Simulation summary

Formula  Case  Method  Remark  Result
uncovered (111) face of palladium  Cl atom (bonded to 3 Pd of the surface; one of 2 alike) of reacted Si2Cl6 (split into Cl3Si (on Pd), 2 × Cl (on Pd) and ClSi (on Pd)), coverage 0.95 per nm²  r²SCAN ΔSCF on r²SCAN+rVV10 geometries  not checked against measurements; other products may be lower  core-level Cl 2p3/2 binding-energy shift (relative to Cl bonded to Si in gaseous Si2Cl6, after adding the adsorbate-free surface's work function) -3.31 eV; initial-state part of the Cl 2p3/2 shift (relative to Cl bonded to Si in gaseous Si2Cl6, after adding the adsorbate-free surface's work function) 0.08 eV; final-state (screening) part of the Cl 2p3/2 shift (relative to Cl bonded to Si in gaseous Si2Cl6, after adding the adsorbate-free surface's work function) -3.39 eV
reaction Ru(chd)(CO)3* → Ru(CO)3* + chd* on Al-terminated RuAl(100) precovered with 1.2 chd per nm²  1.61 nm² cell, chd: 1,3-cyclohexadiene  harmonic transition-state theory on rev-vdW-DF2  this method missed its lab check on clean surfaces' barriers; a lower path may have been missed; any barrier to entering the layer is left out; DFT didn't follow the whole path; may be too fast, as any rise to the separated fragments isn't counted  log10 of the reaction probability per collision from the gas (300 °C, if the layer doesn't block it) -0.2
Ru(0001), with a quarter layer of O in hcp hollows (2×2)  band of the antisymmetric Ru-O stretch of O bonded to four Ru (the higher in wavenumber of 2 such; one mode per cell) at the reacting site after the step RuCp2 → Ru(C5H5)* + C5H5*, 1.0 nm² cell  GGA-PBEsol  the product may have lower forms  mean length of the stretching bonds 2.018 Å
A-type La2O3  substitutional Sb on the La site, charge +1, spin 1/2, about C3v symmetry, nucleus: La with 7 O at 2.40 to 2.75 Å, 5.65 Å from the atom with the most spin, mean of 3 alike  PBEsol on HSE06 geometries  this charge is never the stable one  net spin on the atom (in its Voronoi cell) 0.003 electrons
interstitial H near the interface of nitrided SiO2 on 4H-SiC(11-20)  0.2 Å into the 4H-SiC from interface 1, bonded to 1 N at charge +1, bonded to 1 Si at charge -1  HSE  one site in one model  net spin moment (charge state 0) 1 μB; intrinsic atomic orbital (IAO) charge of the H atom (charge state 0) 0.00 e; largest Hirshfeld spin of one atom, on H (charge state 0) 0.43 μB
interstitial H at the metastable form of the coincidence interface of RuAl(110) with O-terminated α-quartz SiO2(0001)  one solute atom per 1.26 nm², matched at 10:6 surface cells, rotated by 0°, SiO2 strained by 1.1% and -1%  GGA-PBEsol  the same calculation in r2SCAN missed its lab check; an idealized interface, with no sites tried inside the SiO2; the partner has distorted; the clean interface may be only metastable; the interface was relaxed in a higher electronic state; the fracture surfaces are metastable; the conductor would break within itself first; the bare oxygen-rich face may have a lower form  Rice-Wang change in the work of separation per solute atom (negative if embrittling) (solute on the RuAl fracture surface) -0.09 eV
wurtzite ZnO with 8.33% Cd on the cation sublattice  (0001) film at -2% biaxial strain, one quasi-random Zn44Cd4O48 cell  LDA  the same calculation in r2SCAN+rVV10 missed its lab check  optical permittivity perpendicular to c 5.45; optical permittivity along c 5.57
hydroxylated α-cristobalite SiO2(101) (single silanols, 4.9 OH/nm²)  band of the antisymmetric C-H stretch of CH3 bonded to O (4 modes per cell) at the reacting site after the step O-Hf(OMe)3* + H2S → O-Hf(OMe)2(SH)* + MeOH (earlier: Hf(OMe)4 monomer binds at O-H and loses OMe as MeOH), 1.6 nm² cell  rev-vdW-DF2  not checked against measurements; the product may have lower forms  infrared intensity (per cell, field normal to the surface) 27 km/mol
amorphous In-Ga oxide (In:Ga = 1:5)  O atom (bonded to 3 Ga; 3.60 Å from the defect) at interstitial H (charge +1; as a hydroxyl; nearest metals Ga at 2.3 Å, In at 2.6 Å, Ga at 2.7 Å, In at 2.9 Å and In at 2.9 Å)  HSE06 on r²SCAN geometries  such values missed their lab check; a learned potential made the glass  quadrupole coupling C_Q of ¹⁷O 6.32 MHz
amorphous In-Ga-Zn oxide (In:Ga:Zn = 1:3:6)  nearest metal to an H on metal at an O vacancy holding two H (charge 0)  LAK ΔSCF on r²SCAN geometries  not checked against measurements; a learned potential made the glass; some sites include a lasting rearrangement of the glass  core-level Ga 2p binding-energy shift (relative to its element's mean in the defect-free film, mean over 7 sites where that is Ga) 0.14 eV; core-level Ga 2p binding-energy shift (relative to its element's mean in the defect-free film, lowest of 7 sites where that is Ga) -0.25 eV; core-level Ga 2p binding-energy shift (relative to its element's mean in the defect-free film, highest of 7 sites where that is Ga) 0.55 eV; scatter (1σ) of the core-level Ga 2p binding-energy shift (over 7 sites where that is Ga) 0.27 eV
unpassivated Pt(111) surface  reaction Co(C5H5)(CO)* → Co(C5H5)* + CO* (further dissociation; following CoCp(CO)2 → Co(C5H5)(CO)* + CO*; the grafted Co is bonded to three Pt of the surface), 1.07 nm² cell  r²SCAN+rVV10  its electronic state is in doubt  zero-point correction to the activation barrier (from the start of the path) -0.02 eV
pristine wurtzite ZnO(10-10)  Zr atom (in C6H18N3Zr; bonded to 3 N, and to 2 O of the surface) of the adsorbed product of the step Zr(NMe2)4 → Zr(NMe2)3* + NMe2*, coverage 0.75 per nm²  r²SCAN+rVV10  the product may have lower forms  shortest bond length Zr-N 2.07 Å; longest bond length Zr-N 2.25 Å; shortest bond length Zr-O (to the surface) 2.05 Å; longest bond length Zr-O (to the surface) 2.11 Å; height above the adsorbate-free surface's top heavy atom 1.6 Å